Relaxed structures from a DFT study of S at the coincidence interface of Ru(0001) with N-terminated TiN(111)

They can include metastable forms and reference structures, such as a clean host or a free molecule. Learned potentials proposed many of the starting structures, and made any amorphous part.

A periodic cell (N52Ru95STi39), relaxed in r2SCAN with the first 42 atoms held:
187
Lattice="10.8172 0 0 -5.4086 9.368 0 0 0 21.232" pbc="T T T"
Ti 9.142 0.447 17.533
Ti 2.053 4.12 17.533
Ti -0.006 6.266 17.526
Ti 2.904 6.96 17.526
Ti -2.039 8.423 17.533
Ti 0.849 9.133 17.526
Ti 4.146 1.973 17.613
Ti 7.047 2.635 17.568
Ti -0.863 3.334 17.613
Ti 4.995 4.84 17.568
Ti -2.886 5.515 17.568
Ti 5.872 7.684 17.613
Ti 1.249 1.207 17.658
N 6.658 4.33 18.434
N 5.812 1.442 18.498
N 8.687 2.13 18.496
N 3.737 3.673 18.496
N -1.236 5.042 18.498
N 4.58 6.506 18.498
N -3.269 7.188 18.496
N 1.652 5.78 18.646
N -0.401 7.94 18.646
N 2.496 8.638 18.646
N 2.963 0.699 18.653
N 0.832 2.946 18.653
N 5.36 9.345 18.653
Ru 1.287 4.35 20.306
Ru -1.457 8.971 20.306
Ru 3.917 9.037 20.306
Ru 2.669 1.918 20.371
Ru 5.381 1.933 20.412
Ru 8.085 2.048 20.424
Ru -0.076 2.082 20.371
Ru 3.967 4.235 20.424
Ru 6.658 4.33 20.426
Ru -1.445 4.423 20.412
Ru 2.571 6.641 20.393
Ru 5.22 6.634 20.412
Ru -2.897 6.708 20.424
Ru -0.116 6.714 20.393
Ru -4.254 8.991 20.371
Ru 1.291 9.004 20.393
Ru -0.109 0.443 1.207
Ru 2.593 0.424 1.209
Ru 5.292 0.42 1.222
Ru 8.011 0.435 1.212
Ru -1.441 2.781 1.236
Ru 1.258 2.772 1.208
Ru 3.948 2.756 1.238
Ru 6.659 2.779 1.249
Ru -2.816 5.117 1.245
Ru -0.089 5.113 1.22
Ru 2.598 5.111 1.211
Ru 5.306 5.109 1.25
Ru -4.175 7.469 1.237
Ru -1.461 7.461 1.21
Ru 1.246 7.456 1.209
Ru 3.946 7.474 1.222
Ru 8.006 2.004 3.348
Ru 1.252 4.34 3.341
Ru -2.811 6.678 3.35
Ru -0.108 6.683 3.341
Ru 2.598 6.678 3.342
Ru -1.461 9.018 3.34
Ru 1.245 9.024 3.342
Ru 3.945 9.03 3.338
Ru -0.102 2.003 3.354
Ru 2.6 1.992 3.358
Ru 5.308 1.991 3.362
Ru 3.949 4.336 3.351
Ru 6.656 4.337 3.357
Ru -1.459 4.35 3.351
Ru 5.294 6.678 3.354
Ru -4.168 9.025 3.35
Ru -0.104 0.441 5.487
Ru 2.592 0.448 5.494
Ru 5.295 0.444 5.523
Ru 7.977 0.447 5.493
Ru -1.467 2.776 5.487
Ru 1.235 2.783 5.494
Ru 3.938 2.796 5.501
Ru 6.641 2.792 5.504
Ru -2.817 5.116 5.495
Ru -0.115 5.122 5.51
Ru 2.592 5.127 5.509
Ru 5.297 5.118 5.488
Ru -4.145 7.478 5.475
Ru -1.454 7.466 5.506
Ru 1.239 7.476 5.507
Ru 3.946 7.472 5.507
Ru -0.116 1.992 7.598
Ru 2.586 2.011 7.607
Ru 5.294 2.018 7.65
Ru 7.971 2.015 7.627
Ru -1.484 4.335 7.638
Ru 1.232 4.34 7.605
Ru -2.801 6.656 7.62
Ru -0.096 6.685 7.641
Ru 2.56 6.681 7.65
Ru 5.375 6.655 7.593
Ru -4.156 9.036 7.608
Ru -1.477 9.031 7.612
Ru 3.923 9.098 7.582
Ru 3.964 4.375 7.651
Ru 6.628 4.356 7.677
Ru 1.226 9.025 7.671
S 4.078 7.479 9.229
Ru -0.089 0.381 9.673
Ru 2.617 0.497 9.664
Ru 5.269 0.486 9.706
Ru 7.927 0.471 9.74
Ru -1.51 2.681 9.679
Ru 1.175 2.777 9.651
Ru 3.878 2.89 9.684
Ru -0.176 5.093 9.688
Ru 2.483 5.113 9.709
Ru -3.982 7.482 9.694
Ru -1.407 7.484 9.666
Ru 6.571 2.743 9.786
Ru -2.771 5.073 9.776
Ru 1.165 7.473 9.775
Ru 5.233 5.304 9.895
N 6.648 4.328 11.299
N 5.853 1.424 11.485
N -1.227 5.086 11.483
N 1.688 5.795 11.486
N -0.371 7.934 11.459
N 2.486 8.647 11.504
N 2.92 0.684 11.635
N 8.771 2.151 11.569
N 0.866 2.899 11.635
N 3.748 3.553 11.591
N 4.592 6.433 11.62
N -3.337 7.236 11.599
N 5.371 9.364 11.627
Ti -0.394 1.7 12.509
Ti 2.517 2.37 12.516
Ti 5.439 3.078 12.514
Ti 8.366 3.873 12.483
Ti 0.437 4.591 12.536
Ti 3.34 5.258 12.517
Ti 6.243 6.005 12.525
Ti -1.646 6.771 12.538
Ti 4.13 8.136 12.538
Ti -3.775 8.892 12.515
Ti 4.605 0.227 12.558
Ti 7.527 0.946 12.556
Ti 1.272 7.454 12.586
N 7.079 2.654 13.818
N -0.834 3.367 13.84
N 5.016 4.785 13.841
N -2.9 5.514 13.817
N 0.006 6.247 13.828
N 2.924 6.962 13.841
N 0.838 9.133 13.838
N 9.161 0.473 13.862
N 1.25 1.2 13.897
N 4.174 1.925 13.854
N 2.081 4.086 13.863
N 5.837 7.676 13.861
N -2.064 8.414 13.859
Ti 5.825 1.422 15.045
Ti 8.733 2.162 15.039
Ti 3.749 3.605 15.05
Ti 6.673 4.316 15.017
Ti -1.223 5.054 15.034
Ti 1.672 5.785 15.044
Ti -3.309 7.205 15.046
Ti -0.391 7.913 15.048
Ti 2.925 0.721 15.073
Ti 0.825 2.883 15.075
Ti 4.569 6.497 15.052
Ti 2.479 8.645 15.052
Ti 5.408 9.362 15.076
N 7.499 0.961 16.244
N 5.411 3.123 16.216
N 8.332 3.844 16.216
N 3.326 5.284 16.243
N 6.249 6.012 16.216
N -1.656 6.735 16.243
N 4.583 0.244 16.259
N -0.402 1.684 16.287
N 2.49 2.395 16.286
N 0.42 4.567 16.256
N 1.252 7.448 16.267
N 4.164 8.167 16.26
N -3.746 8.902 16.287

A periodic cell (N52Ru95STi39), relaxed in r2SCAN with the first 42 atoms held:
187
Lattice="10.8172 0 0 -5.4086 9.368 0 0 0 21.232" pbc="T T T"
Ti 9.142 0.447 17.533
Ti 2.053 4.12 17.533
Ti -0.006 6.266 17.526
Ti 2.904 6.96 17.526
Ti -2.039 8.423 17.533
Ti 0.849 9.133 17.526
Ti 4.146 1.973 17.613
Ti 7.047 2.635 17.568
Ti -0.863 3.334 17.613
Ti 4.995 4.84 17.568
Ti -2.886 5.515 17.568
Ti 5.872 7.684 17.613
Ti 1.249 1.207 17.658
N 6.658 4.33 18.434
N 5.812 1.442 18.498
N 8.687 2.13 18.496
N 3.737 3.673 18.496
N -1.236 5.042 18.498
N 4.58 6.506 18.498
N -3.269 7.188 18.496
N 1.652 5.78 18.646
N -0.401 7.94 18.646
N 2.496 8.638 18.646
N 2.963 0.699 18.653
N 0.832 2.946 18.653
N 5.36 9.345 18.653
Ru 1.287 4.35 20.306
Ru -1.457 8.971 20.306
Ru 3.917 9.037 20.306
Ru 2.669 1.918 20.371
Ru 5.381 1.933 20.412
Ru 8.085 2.048 20.424
Ru -0.076 2.082 20.371
Ru 3.967 4.235 20.424
Ru 6.658 4.33 20.426
Ru -1.445 4.423 20.412
Ru 2.571 6.641 20.393
Ru 5.22 6.634 20.412
Ru -2.897 6.708 20.424
Ru -0.116 6.714 20.393
Ru -4.254 8.991 20.371
Ru 1.291 9.004 20.393
Ru -0.109 0.446 1.214
Ru 2.592 0.426 1.209
Ru 5.292 0.423 1.221
Ru 8.01 0.438 1.21
Ru -1.443 2.785 1.238
Ru 1.256 2.777 1.207
Ru 3.948 2.761 1.239
Ru 6.658 2.783 1.248
Ru -2.819 5.121 1.246
Ru -0.09 5.117 1.218
Ru 2.6 5.115 1.211
Ru 5.304 5.114 1.249
Ru -4.177 7.472 1.239
Ru -1.463 7.464 1.208
Ru 1.246 7.462 1.206
Ru 3.945 7.476 1.223
Ru -1.463 4.363 3.35
Ru 1.252 4.353 3.336
Ru -2.819 6.688 3.349
Ru -0.112 6.691 3.335
Ru 2.597 6.689 3.34
Ru -1.462 9.024 3.337
Ru 1.245 9.034 3.341
Ru 3.94 9.036 3.339
Ru -0.107 2.012 3.353
Ru 2.601 1.998 3.355
Ru 5.307 2.001 3.358
Ru 8.001 2.006 3.352
Ru 3.952 4.345 3.358
Ru 6.649 4.347 3.362
Ru 5.286 6.686 3.358
Ru -4.172 9.031 3.356
Ru -0.117 0.452 5.489
Ru 2.597 0.462 5.484
Ru 5.291 0.46 5.513
Ru 7.997 0.459 5.513
Ru -1.488 2.803 5.469
Ru 1.249 2.809 5.468
Ru 3.931 2.803 5.499
Ru 6.637 2.804 5.508
Ru -2.823 5.138 5.494
Ru -0.113 5.14 5.501
Ru 2.59 5.15 5.506
Ru 5.298 5.154 5.512
Ru -4.172 7.472 5.486
Ru -1.463 7.481 5.505
Ru 1.238 7.483 5.506
Ru 3.949 7.487 5.527
Ru -0.125 2.083 7.543
Ru 2.582 2.025 7.609
Ru 5.285 2.041 7.64
Ru 7.963 2.037 7.637
Ru -1.48 4.364 7.622
Ru 1.244 4.368 7.599
Ru 3.959 4.39 7.633
Ru -2.825 6.688 7.626
Ru -0.111 6.698 7.637
Ru 2.59 6.733 7.646
Ru -4.141 9.031 7.592
Ru -1.478 9.045 7.603
Ru 1.223 9.046 7.639
Ru 3.917 9.056 7.64
Ru 6.637 4.37 7.674
Ru 5.286 6.714 7.679
S 0.015 0.615 9.284
Ru 7.899 0.446 9.721
Ru 2.654 0.503 9.675
Ru 5.274 0.511 9.678
Ru -1.542 2.733 9.698
Ru 1.193 2.825 9.662
Ru 3.864 2.901 9.68
Ru -2.76 5.1 9.746
Ru -0.161 5.101 9.692
Ru 2.534 5.198 9.681
Ru -4.035 7.454 9.714
Ru -1.413 7.505 9.682
Ru 1.213 7.495 9.708
Ru 6.553 2.782 9.786
Ru 5.274 5.242 9.806
Ru 3.914 7.481 9.793
N 6.646 4.316 11.318
N 2.537 8.59 11.43
N 5.869 1.397 11.481
N -1.224 5.063 11.481
N 1.669 5.761 11.494
N 4.56 6.467 11.489
N -0.378 7.91 11.471
N 2.91 0.664 11.642
N 8.805 2.107 11.561
N 0.851 2.858 11.636
N 3.747 3.541 11.598
N -3.342 7.226 11.6
N 5.401 9.337 11.744
Ti 4.605 0.203 12.534
Ti 7.541 0.92 12.541
Ti 2.512 2.35 12.506
Ti 5.439 3.057 12.498
Ti 8.367 3.828 12.452
Ti 0.445 4.558 12.532
Ti 3.321 5.235 12.523
Ti 6.229 5.988 12.499
Ti -1.661 6.735 12.526
Ti -0.382 1.642 12.577
Ti 1.259 7.425 12.571
Ti 4.176 8.157 12.582
Ti -3.779 8.87 12.571
N 7.081 2.634 13.801
N -0.838 3.355 13.85
N 5.009 4.791 13.815
N -2.905 5.498 13.805
N 0.008 6.229 13.825
N 2.922 6.946 13.841
N 0.844 9.116 13.824
N 9.154 0.46 13.876
N 1.264 1.195 13.92
N 4.178 1.914 13.851
N 2.08 4.074 13.859
N 5.838 7.649 13.875
N -2.058 8.397 13.866
Ti 5.831 1.409 15.035
Ti 8.73 2.152 15.044
Ti 3.754 3.604 15.039
Ti 6.668 4.311 15
Ti -1.226 5.042 15.03
Ti 1.671 5.779 15.045
Ti 4.568 6.484 15.047
Ti -0.386 7.904 15.039
Ti 2.479 8.629 15.049
Ti 2.932 0.718 15.081
Ti 0.834 2.881 15.082
Ti -3.307 7.19 15.05
Ti 5.414 9.349 15.109
N 7.497 0.954 16.242
N 5.412 3.115 16.21
N 8.33 3.837 16.212
N 3.328 5.276 16.24
N 6.249 5.999 16.212
N -1.656 6.726 16.24
N 4.588 0.236 16.258
N -0.4 1.68 16.291
N 2.496 2.39 16.287
N 0.418 4.564 16.256
N 1.252 7.441 16.266
N 4.162 8.159 16.265
N -3.741 8.894 16.292

A periodic cell (N52Ru95STi39), relaxed in r2SCAN with the first 42 atoms held:
187
Lattice="10.8172 0 0 -5.4086 9.368 0 0 0 21.232" pbc="T T T"
Ti 9.142 0.447 17.533
Ti 2.053 4.12 17.533
Ti -0.006 6.266 17.526
Ti 2.904 6.96 17.526
Ti -2.039 8.423 17.533
Ti 0.849 9.133 17.526
Ti 4.146 1.973 17.613
Ti 7.047 2.635 17.568
Ti -0.863 3.334 17.613
Ti 4.995 4.84 17.568
Ti -2.886 5.515 17.568
Ti 5.872 7.684 17.613
Ti 1.249 1.207 17.658
N 6.658 4.33 18.434
N 5.812 1.442 18.498
N 8.687 2.13 18.496
N 3.737 3.673 18.496
N -1.236 5.042 18.498
N 4.58 6.506 18.498
N -3.269 7.188 18.496
N 1.652 5.78 18.646
N -0.401 7.94 18.646
N 2.496 8.638 18.646
N 2.963 0.699 18.653
N 0.832 2.946 18.653
N 5.36 9.345 18.653
Ru 1.287 4.35 20.306
Ru -1.457 8.971 20.306
Ru 3.917 9.037 20.306
Ru 2.669 1.918 20.371
Ru 5.381 1.933 20.412
Ru 8.085 2.048 20.424
Ru -0.076 2.082 20.371
Ru 3.967 4.235 20.424
Ru 6.658 4.33 20.426
Ru -1.445 4.423 20.412
Ru 2.571 6.641 20.393
Ru 5.22 6.634 20.412
Ru -2.897 6.708 20.424
Ru -0.116 6.714 20.393
Ru -4.254 8.991 20.371
Ru 1.291 9.004 20.393
Ru -0.108 0.437 1.209
Ru 2.594 0.419 1.21
Ru 5.293 0.413 1.221
Ru 8.012 0.428 1.211
Ru -1.439 2.776 1.233
Ru 1.259 2.768 1.209
Ru 3.949 2.751 1.233
Ru 6.662 2.773 1.246
Ru -2.814 5.114 1.245
Ru -0.086 5.109 1.221
Ru 2.599 5.108 1.211
Ru 5.305 5.105 1.245
Ru -4.176 7.465 1.233
Ru -1.458 7.456 1.211
Ru 1.248 7.453 1.209
Ru 3.945 7.47 1.221
Ru 5.303 1.982 3.345
Ru 8.019 1.994 3.346
Ru -1.45 4.332 3.344
Ru 1.253 4.33 3.342
Ru 3.954 4.318 3.347
Ru -2.82 6.677 3.346
Ru -0.105 6.673 3.346
Ru 2.599 6.671 3.346
Ru 5.3 6.675 3.345
Ru -1.458 9.009 3.342
Ru 1.25 9.013 3.346
Ru 3.949 9.017 3.341
Ru -0.101 1.992 3.353
Ru 2.603 1.982 3.352
Ru 6.657 4.33 3.356
Ru -4.167 9.012 3.352
Ru -0.103 0.422 5.492
Ru 2.601 0.432 5.492
Ru 5.301 0.436 5.521
Ru 8.004 0.425 5.505
Ru 6.65 2.724 5.483
Ru -1.453 2.763 5.508
Ru 1.242 2.769 5.492
Ru 3.942 2.769 5.508
Ru -2.766 5.13 5.483
Ru -0.11 5.106 5.521
Ru 2.6 5.115 5.505
Ru 5.267 5.139 5.484
Ru -4.158 7.461 5.509
Ru -1.455 7.451 5.505
Ru 1.247 7.453 5.512
Ru 3.958 7.452 5.521
S 6.662 4.33 7.17
Ru -0.106 1.979 7.609
Ru 2.592 1.992 7.609
Ru 7.997 1.984 7.648
Ru 1.255 4.327 7.622
Ru 3.952 4.341 7.649
Ru -2.803 6.664 7.648
Ru -0.099 6.667 7.649
Ru 2.599 6.681 7.65
Ru -4.154 9.017 7.609
Ru -1.463 9.009 7.623
Ru 1.238 9.01 7.649
Ru 3.95 9.021 7.624
Ru 5.294 1.988 7.675
Ru -1.454 4.322 7.675
Ru 5.305 6.68 7.676
Ru -0.068 0.379 9.666
Ru 5.282 0.446 9.704
Ru 7.994 0.366 9.688
Ru 2.623 0.48 9.665
Ru -1.511 2.666 9.687
Ru 1.188 2.763 9.665
Ru 3.889 2.866 9.686
Ru -0.113 5.081 9.703
Ru 2.549 5.152 9.688
Ru -4.049 7.457 9.686
Ru -1.402 7.473 9.687
Ru 1.243 7.453 9.724
Ru 3.976 7.463 9.706
Ru 6.57 2.684 9.981
Ru -2.696 5.078 9.983
Ru 5.27 5.228 9.986
N 6.657 4.327 11.27
N 5.844 1.439 11.474
N -1.248 5.07 11.475
N 1.654 5.786 11.478
N 4.562 6.483 11.476
N -0.393 7.937 11.474
N 2.492 8.634 11.476
N 10.784 0.019 11.634
N 2.92 0.691 11.633
N 8.785 2.188 11.589
N 0.862 2.912 11.634
N 3.741 3.557 11.589
N -3.367 7.244 11.587
Ti 7.536 0.953 12.527
Ti -0.391 1.711 12.511
Ti 2.506 2.376 12.512
Ti 3.298 5.257 12.525
Ti -1.673 6.778 12.527
Ti -3.774 8.903 12.511
Ti 4.6 0.23 12.559
Ti 5.399 3.091 12.571
Ti 8.361 3.858 12.571
Ti 0.423 4.598 12.559
Ti 6.219 6.041 12.57
Ti 1.25 7.453 12.576
Ti 4.137 8.162 12.56
N 7.074 2.655 13.818
N 5 4.808 13.818
N -2.916 5.528 13.818
N -0.008 6.255 13.826
N 2.917 6.962 13.827
N 0.842 9.141 13.827
N 9.157 0.474 13.855
N 1.25 1.207 13.902
N 4.17 1.936 13.853
N -0.841 3.372 13.853
N 2.069 4.094 13.855
N 5.829 7.682 13.853
N -2.068 8.423 13.854
Ti 5.832 1.43 15.043
Ti 8.726 2.161 15.042
Ti 3.746 3.624 15.041
Ti 6.659 4.33 15.028
Ti -1.236 5.065 15.042
Ti 1.669 5.799 15.041
Ti 4.56 6.495 15.042
Ti -3.314 7.205 15.04
Ti -0.392 7.915 15.041
Ti 2.472 8.643 15.041
Ti 2.927 0.735 15.073
Ti 0.819 2.896 15.074
Ti 5.411 9.36 15.074
N 7.497 0.958 16.244
N 5.405 3.126 16.219
N 8.328 3.847 16.219
N 3.319 5.29 16.244
N 6.242 6.018 16.218
N -1.658 6.743 16.244
N 4.581 0.247 16.256
N -0.401 1.683 16.287
N 2.487 2.399 16.286
N 0.416 4.573 16.256
N 1.249 7.452 16.267
N 4.16 8.171 16.256
N -3.746 8.909 16.287

A periodic cell (N52Ru96STi39), relaxed in r2SCAN with the first 42 atoms held:
188
Lattice="10.8172 0 0 -5.4086 9.368 0 0 0 21.232" pbc="T T T"
Ti 9.142 0.447 17.533
Ti 2.053 4.12 17.533
Ti -0.006 6.266 17.526
Ti 2.904 6.96 17.526
Ti -2.039 8.423 17.533
Ti 0.849 9.133 17.526
Ti 4.146 1.973 17.613
Ti 7.047 2.635 17.568
Ti -0.863 3.334 17.613
Ti 4.995 4.84 17.568
Ti -2.886 5.515 17.568
Ti 5.872 7.684 17.613
Ti 1.249 1.207 17.658
N 6.658 4.33 18.434
N 5.812 1.442 18.498
N 8.687 2.13 18.496
N 3.737 3.673 18.496
N -1.236 5.042 18.498
N 4.58 6.506 18.498
N -3.269 7.188 18.496
N 1.652 5.78 18.646
N -0.401 7.94 18.646
N 2.496 8.638 18.646
N 2.963 0.699 18.653
N 0.832 2.946 18.653
N 5.36 9.345 18.653
Ru 1.287 4.35 20.306
Ru -1.457 8.971 20.306
Ru 3.917 9.037 20.306
Ru 2.669 1.918 20.371
Ru 5.381 1.933 20.412
Ru 8.085 2.048 20.424
Ru -0.076 2.082 20.371
Ru 3.967 4.235 20.424
Ru 6.658 4.33 20.426
Ru -1.445 4.423 20.412
Ru 2.571 6.641 20.393
Ru 5.22 6.634 20.412
Ru -2.897 6.708 20.424
Ru -0.116 6.714 20.393
Ru -4.254 8.991 20.371
Ru 1.291 9.004 20.393
Ru -0.105 0.437 1.201
Ru 2.595 0.419 1.199
Ru 5.294 0.416 1.214
Ru 8.014 0.431 1.203
Ru -1.438 2.777 1.232
Ru 1.261 2.768 1.196
Ru 3.952 2.752 1.227
Ru 6.662 2.775 1.242
Ru -2.814 5.11 1.243
Ru -0.085 5.108 1.211
Ru 2.603 5.109 1.203
Ru 5.307 5.106 1.24
Ru -4.172 7.465 1.231
Ru -1.46 7.458 1.205
Ru 1.251 7.456 1.202
Ru 3.948 7.471 1.213
Ru -0.09 1.989 3.334
Ru 2.606 1.987 3.337
Ru 5.312 1.981 3.337
Ru 8.011 1.992 3.335
Ru -1.45 4.339 3.345
Ru 1.265 4.33 3.324
Ru 3.953 4.324 3.339
Ru -2.811 6.672 3.333
Ru -0.104 6.683 3.322
Ru 2.605 6.673 3.324
Ru 5.3 6.677 3.34
Ru -4.165 9.013 3.339
Ru -1.455 9.008 3.325
Ru 1.253 9.017 3.33
Ru 3.949 9.02 3.326
Ru 6.659 4.329 3.354
Ru -0.068 5.136 5.444
Ru 5.285 5.138 5.449
Ru -0.1 0.416 5.471
Ru 2.606 0.44 5.461
Ru 5.3 0.429 5.496
Ru 8.007 0.426 5.486
Ru -1.448 2.736 5.456
Ru 1.25 2.771 5.468
Ru 3.947 2.776 5.474
Ru 6.645 2.753 5.475
Ru -2.804 5.108 5.471
Ru 2.601 5.117 5.492
Ru -4.157 7.45 5.477
Ru -1.445 7.455 5.483
Ru 1.247 7.462 5.496
Ru 3.958 7.463 5.501
Ru -1.338 4.284 7.521
Ru -0.081 1.957 7.572
Ru 2.6 2.004 7.589
Ru 5.293 1.987 7.629
Ru 7.988 1.959 7.593
Ru 1.251 4.333 7.599
Ru 6.555 4.303 7.561
Ru 3.969 4.359 7.617
Ru -2.797 6.664 7.578
Ru -0.101 6.667 7.627
Ru 2.6 6.687 7.627
Ru 5.318 6.67 7.636
Ru -4.143 9.026 7.561
Ru -1.469 9.016 7.585
Ru 1.239 9.016 7.631
Ru 3.954 9.022 7.603
S 8.046 4.229 9.131
Ru -0.055 0.358 9.641
Ru 2.623 0.481 9.643
Ru 1.188 2.764 9.648
Ru -1.347 7.532 9.644
Ru -4.103 7.571 9.615
Ru 7.992 0.338 9.674
Ru 5.269 0.453 9.676
Ru -1.443 2.575 9.729
Ru 3.883 2.884 9.666
Ru -0.077 5.118 9.709
Ru 2.532 5.158 9.664
Ru 1.238 7.457 9.699
Ru 3.992 7.46 9.684
Ru 5.254 5.221 9.795
Ru 6.503 2.688 9.892
Ru -2.893 5.663 10.742
N 5.843 1.42 11.483
N 6.564 4.258 11.461
N -1.159 5.043 11.548
N 1.664 5.789 11.478
N 4.562 6.477 11.487
N -0.404 7.934 11.491
N 2.494 8.631 11.462
N 10.788 0.027 11.635
N 2.907 0.683 11.631
N 8.771 2.19 11.618
N 0.861 2.907 11.632
N 3.736 3.56 11.597
N -3.425 7.318 11.636
Ti 7.531 0.952 12.541
Ti -0.389 1.712 12.524
Ti 2.509 2.376 12.501
Ti 3.299 5.25 12.526
Ti 4.594 0.239 12.551
Ti 5.426 3.099 12.56
Ti 8.354 3.848 12.62
Ti 0.419 4.603 12.56
Ti 6.165 6.017 12.583
Ti -1.628 6.8 12.597
Ti 1.263 7.461 12.583
Ti 4.133 8.167 12.552
Ti -3.786 8.908 12.574
N 7.071 2.64 13.849
N 2.913 6.968 13.829
N 0.836 9.14 13.83
N 9.154 0.475 13.862
N 1.247 1.207 13.909
N 4.16 1.928 13.868
N -0.83 3.367 13.883
N 2.074 4.091 13.869
N 4.979 4.803 13.853
N -2.917 5.535 13.877
N 0.007 6.266 13.852
N 5.805 7.687 13.886
N -2.065 8.43 13.885
Ti 5.828 1.421 15.046
Ti 6.651 4.333 15.05
Ti 1.676 5.799 15.05
Ti 2.472 8.646 15.046
Ti 10.802 0.003 15.094
Ti 2.915 0.733 15.093
Ti 8.729 2.154 15.057
Ti 0.827 2.898 15.082
Ti 3.737 3.608 15.057
Ti -1.231 5.063 15.069
Ti 4.54 6.511 15.056
Ti -3.325 7.208 15.07
Ti -0.393 7.931 15.057
N 7.495 0.96 16.25
N 5.403 3.124 16.227
N 8.327 3.848 16.229
N 3.317 5.287 16.247
N 6.237 6.016 16.23
N 4.579 0.248 16.264
N -0.404 1.687 16.295
N 2.487 2.398 16.295
N 0.418 4.576 16.265
N -1.661 6.743 16.254
N 1.25 7.453 16.269
N 4.155 8.172 16.265
N -3.754 8.907 16.299
